Calculated properties

We ran PBEsol on pyrochlore Y2V2O7 (+2.25% equibiaxial strain in (111), other strain components zero) and found that its average DOS within approximately ±0.4 eV of the Fermi level is 0.481 states/eV per atom, its spin polarization P close to the Fermi level is 98.42 %, its maximum atom-resolved spin moment is 0.864 μB, its E_strain is 15.17 meV/atom and its mean in-plane normal stress in the tension-positive convention is 9.377 GPa.
We ran SOGGA on intermetallic La2CoGa10 [I4/mmm] and found that its average DOS within approximately ±0.4 eV of the Fermi level is 0.309 states/eV per atom.
When the barium strontium cerium oxide BaSr3Ce2O6 [C2] is calculated with PBEsol+SOC, the average DOS within approximately ±0.4 eV of the Fermi level is 1.112 states/eV per atom, the maximum atom-resolved spin moment is 0.794 μB and the largest magnitude of the atomic orbital moment μ_L is 0.514 μB.
We ran r2SCAN on Y6Ag4AlGa [C2/m] (+2.4% biaxial strain in the (010) plane, other dimensions held) and found that its average DOS within approximately ±0.4 eV of the Fermi level is 0.747 states/eV per atom, its E_strain is 13.05 meV/atom and its mean in-plane normal stress in the tension-positive convention is 3.409 GPa.
When intermetallic Nb5Ir7 [Pmm2] (at a pressure of 12 GPa) is calculated with mTASK (remark: doubtful: the average over energy may be far from the value at the Fermi level itself, and can even change the other way), the average DOS within approximately ±0.4 eV of the Fermi level is 0.701 states/eV per atom.
When W3PtS6Se2 [P3m1] is calculated with rev-vdW-DF2, the average DOS within approximately ±0.4 eV of the Fermi level is 0.390 states/eV per atom.
We ran r2SCAN-L on ordered InSb0.5As0.5 [P-6m2] (at a pressure of 4 GPa) and found that its average DOS within approximately ±0.4 eV of the Fermi level is 0.417 states/eV per atom.
When Ta3CoAu2Zn6 [Cmmm] is calculated with r2SCAN (remark: not the ground state), the average DOS within approximately ±0.4 eV of the Fermi level is 0.383 states/eV per atom, the spin polarization P close to the Fermi level is -6.76 %, the shear modulus (VRH average) is 62.08 GPa, the Hill-averaged Young's modulus is 164.1 GPa, the maximum atom-resolved spin moment is 1.755 μB and the Poisson's ratio from the Hill-averaged bulk and shear moduli is 0.321.
When the titanium zirconium nitride TiZr5N5 [C2/m] is calculated with r2SCAN, the average DOS within approximately ±0.4 eV of the Fermi level is 0.412 states/eV per atom.
We ran PBEsol on Ba7Sb3N2 [I4/mmm] (at 1.5 GPa) and found that its average DOS within approximately ±0.4 eV of the Fermi level is 0.507 states/eV per atom.
When ScCrO4 [I41/amd] (started as I41/amd) is calculated with LDA, the average DOS within approximately ±0.4 eV of the Fermi level is 0.441 states/eV per atom, the spin polarization P close to the Fermi level is 78.86 % and the maximum atom-resolved spin moment is 0.819 μB.
When the tungsten titanium iridium oxide WTi2IrO8 [Cmm2] (uniaxially strained by -0.75% along [001]) is calculated with MGGAC, the average DOS within approximately ±0.4 eV of the Fermi level is 0.201 states/eV per atom.
We ran rev-vdW-DF2 on intermetallic Pd6Au5In [P2/m] (at the lattice parameters of Pd6Au5Ag) and found that its average DOS within approximately ±0.4 eV of the Fermi level is 0.576 states/eV per atom.
We ran optB88-vdW on the zirconium platinum germanide ZrPt2Ge3 [I4/mmm] and found that its average DOS within approximately ±0.4 eV of the Fermi level is 0.391 states/eV per atom.
When C6H8N2Te2 [P2_1/c] (at a pressure of 4.5 GPa) is calculated with r2SCAN+D3(BJ)-ATM, the average DOS within approximately ±0.4 eV of the Fermi level is 0.088 states/eV per atom.
We ran r2SCAN on PdSbSe [P2_13] and found that its average DOS within approximately ±0.4 eV of the Fermi level is 0.399 states/eV per atom.
When URuGa5 [P4/mmm] is calculated with r2SCAN, the average DOS within approximately ±0.4 eV of the Fermi level is 0.625 states/eV per atom and the maximum atom-resolved spin moment is 2.221 μB.
When Ni3AuSn2 [P63/mmc] (-0.75% biaxial strain in the (0001) plane) is calculated with MVS, the average DOS within approximately ±0.4 eV of the Fermi level is 0.497 states/eV per atom.
When the hafnium cobalt silicide HfCoSi [Pnma] (+2% (010) biaxial strain) is calculated with PBEsol, the average DOS within approximately ±0.4 eV of the Fermi level is 0.697 states/eV per atom, the E_strain is 10.45 meV/atom and the mean in-plane normal stress in the tension-positive convention is 5.834 GPa.
When Cr5B3 [I4/mcm] (at 3 GPa) is calculated with PBEsol, the average DOS within approximately ±0.4 eV of the Fermi level is 0.786 states/eV per atom.
We ran HSE06 on BeCu2PbSe4 [Fmm2] and found that its average DOS within approximately ±0.4 eV of the Fermi level is 0.211 states/eV per atom.
We ran BEEF-vdW on Co3Ni3Ge2Si4 [Pm] (shear strain of +2.25% between the [100] and [010] directions) and found that its average DOS within approximately ±0.4 eV of the Fermi level is 0.524 states/eV per atom.
When the molybdenum ruthenium iridium oxide MoRuIrO6 [P3m1] is calculated with optPBE-vdW, the average DOS within approximately ±0.4 eV of the Fermi level is 0.325 states/eV per atom, the spin polarization P close to the Fermi level is -12.60 % and the maximum atom-resolved spin moment is 1.648 μB.
We ran PBEsol on intermetallic In7Pb5 [Pmm2] and found that its average DOS within approximately ±0.4 eV of the Fermi level is 0.462 states/eV per atom.
We ran r2SCAN+SOC on the zirconium titanium cobalt silicide Zr2TiCo2Si3 [Cmc2_1] (+1% (001) biaxial strain) and found that its average DOS within approximately ±0.4 eV of the Fermi level is 0.740 states/eV per atom.
When intermetallic Mn2Pd3 [I4/mmm] (↑↑↓ spin order) is calculated with PBEsol, the average DOS within approximately ±0.4 eV of the Fermi level is 0.522 states/eV per atom, the spin polarization P close to the Fermi level is -2.63 %, the maximum atom-resolved spin moment is 3.815 μB and the energy relative to the solution from a ferromagnetic initial guess is -63.61 meV per Mn atom. In experiments on Mn2Pd3 (phase not stated), the ordered moment is 4.1 μB (for Mn, neutron diffraction).
We ran rev-vdW-DF2 on ordered VS0.8Se1.2 [P3m1] (uniaxially strained by -2.4% along [1-100]) and found that its average DOS within approximately ±0.4 eV of the Fermi level is 0.653 states/eV per atom, its E_strain is 4.945 meV/atom and its stress along the uniaxial loading direction (positive for tension) is -3.596 GPa.
We ran BEEF-vdW on Pd3InSn2Sb6 [R-3] and found that its average DOS within approximately ±0.4 eV of the Fermi level is 0.565 states/eV per atom.
We ran PBEsol on the magnesium nickel oxide MgNi3O4 [Pm-3n] and found that its average DOS within approximately ±0.4 eV of the Fermi level is 0.312 states/eV per atom.
When NbMoSe4 [P-3m1] is calculated with r2SCAN, the average DOS within approximately ±0.4 eV of the Fermi level is 0.380 states/eV per atom.
We ran r2SCAN+SOC on intermetallic RuMn [P4/mmm] and found that its average DOS within approximately ±0.4 eV of the Fermi level is 1.124 states/eV per atom, its maximum atom-resolved spin moment is 2.621 μB and its largest magnitude of the atomic orbital moment μ_L is 0.007 μB.
We ran HSE06 on intermetallic VNi [Pmma] and found that its average DOS within approximately ±0.4 eV of the Fermi level is 0.591 states/eV per atom.